Compound	Space group	Case	Method	Result	experiment
Cu8Al	C2/m	-	PET-OMat-S (machine-learned potential)	minimum optical phonon frequency ω_min at the Γ point (imaginary modes negative) 139.8 cm⁻¹	-
CaZnSiGeN4	I-4	-	r²SCAN	average volume per atom 11.9 Å3/atom	-
ScPd5In2	I4/mmm	-	GGA-PBEsol	average volume per atom 16.2 Å3/atom	-
In3Se4	R-3m	at 1 GPa	r²SCAN+D3(BJ)	lattice constant a 3.977 Å; cell length c 37.69 Å; ρ 6.372 g/cm^3; average nearest-neighbor distance ⟨d_NN⟩ 2.715 Å; min. In–1NN distance 2.640 Å; maximum distance from In to its first-shell neighbors 2.815 Å	In3Se4 (layered rhombohedral, R-3m) at ambient pressure: a = 3.964, c = 39.59 Å
TiWMn4	P-3m1	-	r²SCAN	DOS within ~0.4 eV of E_F 1.227 states/eV per atom	-
CdHgZn2S4	I-42m	-	r²SCAN	E_f -0.72 eV/atom	-
Nb3VCrN5	R3m	-	r²SCAN	net magnetic moment μ 0.41 μB/atom	-
Mg2Pb2SnSe5	I4/mmm	under 2 GPa	r²SCAN	lattice constant a 4.157 Å; cell length c 28.95 Å; ρ 6.486 g/cm^3; average nearest-neighbor distance ⟨d_NN⟩ 2.760 Å; min. Sn–1NN distance 2.833 Å; maximum distance from Sn to its first-shell neighbors 2.939 Å	-
Zn6SnSiNF	F-43m	-	PET-MAD-S 1.6 (machine-learned potential)	E_f 0.16 eV/atom	-
CaGeO3 wollastonite	-	+1.6% equibiaxial strain in (001)	r²SCAN	strain energy 3.529 meV atom⁻¹; direction-averaged in-plane stress σ_ip (positive for tension) 2.656 GPa	-
CsGeSbI6	P-31c	-	HSE	computed E_gap 3.05 eV	-
NiTi	P-3	+2.25% shear strain between [0001] and [1-100]	GGA-PBEsol	DOS within ~0.4 eV of E_F 1.188 states/eV per atom; strain energy 0.837 meV atom⁻¹; shear component of the stress tensor 0.917 GPa	-